First-principles data

bare Ru(0001) versus amorphous Ta2O5 with 4.7 OH per nm², initial uptake of tricarbonyl(2,3-dimethylbutadiene)ruthenium with no inhibitor, precursor at 10 Pa; transition-state theory on optB88-vdW//r2SCAN+rVV10 (no better than guessing on published processes) (remark: r2SCAN+rVV10 missed its lab check on sticking probabilities; first steps on ideal surfaces, not a film's selectivity; one patch of a glass that a learned potential made; the limits are for a further step that takes 1 s or no time; the slab has a lower form; this approach missed its lab check on selectivity; uptake on Ru(0001) may be too high; uptake on Ta2O5 may be too low); lower estimate of log10 of the relative uptake rate, Ru(0001) vs. Ta2O5, at T = 150 °C 0.0; lower estimate of log10 of the relative uptake rate, Ru(0001) vs. Ta2O5, at T = 250 °C 3.1; lower estimate of log10 of the relative uptake rate, Ru(0001) vs. Ta2O5, at T = 350 °C 3.6; upper limit of the log10 uptake-rate ratio Ru(0001)/Ta2O5 at 150 °C 5.1; upper limit of the log10 uptake-rate ratio Ru(0001)/Ta2O5 at 250 °C 7.8; upper limit of the log10 uptake-rate ratio Ru(0001)/Ta2O5 at 350 °C 8.5